[r2SCAN+rVV10] adsorbate-free Ru(0001), band of the torsion of CH3 bonded to three Ru (one mode per cell) at the reacting site after the step AlMe2(OiPr) → AlMe(OiPr)* + Me*, 1.0 nm² cell (remark: such values missed their lab check in r2SCAN+rVV10; the product may have lower forms): harm. freq. = 482 cm⁻¹, harmonic frequency ω of the deuterated analog (D for H) = 343 cm⁻¹
[rev-vdW-DF2] adsorbate-free Ag(111), band of the antisymmetric C-H stretch of CH3 bonded to N (4 modes per cell) at the reacting site after the step SiMe3(NMe2) → SiMe3* + NMe2*, 1.2 nm² cell (remark: such values missed their lab check in r2SCAN+rVV10; the product may have lower forms): intensity-weighted band center in the harmonic approximation = 2906 cm⁻¹
[DFT-r2SCAN] hexagonal La2O3 (space group P-3m1), interstitial H next to interstitial O, charge -1, at a 6-fold site of O, C2h symmetry, local vibrational mode: the 2nd highest of 5, an asymmetric O-H-O stretch (remark: the structure may be metastable in r2SCAN): harm. freq. = 1258 cm⁻¹, harmonic mode frequency ω (70-site supercell, Brillouin zone sampled at one point) = 1256 cm⁻¹, harmonic frequency with the defect's H replaced by D = 912 cm⁻¹
[RPBE at r2SCAN's lattice] 4H-silicon carbide, B_Si–Sc_Si, 4H polytype, charge 0, C1 symmetry, local vibrational mode: the 3rd highest of 3, mostly of atoms other than the defect's B, in a phonon gap (remark: its lab check passed, but had no case like this): harm. freq. = 664 cm⁻¹
[HSE06 at r2SCAN's lattice] gallium nitride, As_N–Be_Ga, charge 0, Cs symmetry, local vibrational mode: the highest of 2, in a phonon gap (remark: its lab check passed, but had no case like this): harm. freq. = 425 cm⁻¹
[DFT-PBEsol] Si0.5Ge0.5(100) with OH at each dimer's Si site and H at its Ge site, arranged on alternate sides of the dimer row, band of the symmetric Mo-O stretch of O bonded to Mo (one mode per cell) at the reacting site after the step O-H* + MoO2Cl2 → O-MoO2Cl* + HCl, 1.2 nm² cell (remark: one random arrangement of the alloy; the product may have lower forms): harm. freq. = 970 cm⁻¹
[HSE06-D3(BJ)] β-Si3N4(10-10) with surface densities of 4.5 nm⁻² for NH2 and 4.5 nm⁻² for NH, band of the umbrella of CH3 bonded to Si (3 modes per cell) at the reacting site after the step N-H* + SiMe3(NMe2) → N-SiMe3* + HNMe2, 1.3 nm² cell (remark: such values missed their lab check in r2SCAN+rVV10; the product may have lower forms): intensity-weighted band center in the harmonic approximation = 1274 cm⁻¹
[rev-vdW-DF2] α-cristobalite SiO2(101) surface with 4.9 single silanol groups per nm², band of the symmetric Hf-O stretch of O bonded to C and Hf (mixed with the O-C stretch of CH3 bonded to O; one mode per cell) at the reacting site before the step O-Hf(OMe)3* + H2O → O-Hf(OH)(OMe)2* + MeOH (earlier: Hf(OMe)4 monomer binds at O-H and loses OMe as MeOH), 1.6 nm² cell (remark: such values missed their lab check in r2SCAN+rVV10; less sure, as it couples to atoms that were held): harm. freq. = 494 cm⁻¹
[r2SCAN+rVV10] (2×1)-reconstructed Si(100) surface with each dimer capped by one OH and one H and all OH on the same side of the row, band of the Si-O stretch of OH bonded to Si (mixed with the bend of OH bonded to Si; one mode per cell) at the reacting site after the step O-H* + HfCl4 → O-HfCl3* + HCl, 1.2 nm² cell (remark: the product may have lower forms): harm. freq. = 804 cm⁻¹, harmonic frequency ω of the deuterated analog (D for H) = 824 cm⁻¹
[DFT-r2SCAN] germanium, N_Ge–Sn_Ge, at the measured lattice, charge -1, Cs symmetry, local vibrational mode: the highest of 2 (remark: the structure may be metastable in r2SCAN): harm. freq. = 626 cm⁻¹, harmonic mode frequency ω (64-site supercell, Brillouin zone sampled at one point) = 623 cm⁻¹, harmonic LVM frequency (defect nitrogen as ¹⁵N instead of ¹⁴N) = 606 cm⁻¹
[DFT-PBEsol] molybdenite (molybdenum disulphide) (space group P6_3/mmc), C_S–Vac_S, 2H polytype, at the measured lattice, charge -1, Cs but nearly C3v symmetry, local vibrational mode: the 3rd highest of 3: harm. freq. = 529 cm⁻¹
[RPBE at r2SCAN's lattice] monoclinic zirconium dioxide, Al_Zr–C_O, charge +2, at a 3-fold site of O, C1 symmetry, local vibrational mode: the highest of 2, mainly a stretch of O-C (remark: its lab check passed, but had no case like this): harm. freq. = 1181 cm⁻¹
[r2SCAN+rVV10] Ga2O3(010) (β phase, clean surface), band of the rock of CH3 bonded to Si (mixed with the antisymmetric Si-C stretch of CH3 bonded to Si; the 2nd highest in wavenumber of 3 such; 2 modes per cell) at the reacting site after the step SiMe3(NMe2) → SiMe3* + NMe2*, 1.4 nm² cell (remark: such values missed their lab check in r2SCAN+rVV10; the product may have lower forms): intensity-weighted band center in the harmonic approximation = 751 cm⁻¹, harmonic frequency ω of the deuterated analog (D for H) = 619 cm⁻¹
[PBEsol at r2SCAN's lattice] bixbyite indium(III) oxide, Ge_In–Si_In, charge +2, C1 symmetry, local vibrational mode: the 2nd highest of 5 found about its light atoms, mainly a stretch of O-Si (remark: its lab check passed, but had no case like this): harm. freq. = 736 cm⁻¹
[rev-vdW-DF2] hydroxylated monoclinic HfO2(001) (bridging OH density 7.6 nm⁻²), band of the antisymmetric Hf-O stretch of O bonded to three Hf (mixed with the skeletal bend at Hf bonded to Cl and four O; Hf-O stretch of O bonded to two Hf; the 2nd highest in wavenumber of 3 such; one mode per cell) at the reacting site after the step O-H* + (O)2HfCl2* → (O)3HfCl* + HCl (earlier: HfCl4 binds at O-H and loses Cl as HCl, then the grafted group loses Cl as HCl to another O-H; one surface proton had also moved), 1.1 nm² cell (remark: such values missed their lab check in r2SCAN+rVV10; the product may have lower forms; less sure, as it couples to atoms that were held): harm. freq. = 658 cm⁻¹
[DFT-r2SCAN] zinc-blende GaAs (space group F-43m), Mg on Ga's site next to interstitial H, charge 0, Cs symmetry, local vibrational mode: the 3rd highest of 5, shared by the defect's Mg and H (remark: the cell may be too small): harm. freq. = 401 cm⁻¹, harmonic mode frequency ω (64-site supercell, Brillouin zone sampled at one point) = 418 cm⁻¹, harmonic frequency with the defect's H replaced by D = 385 cm⁻¹, harmonic frequency with ²⁶Mg replacing ²⁴Mg at the defect's Mg site = 393 cm⁻¹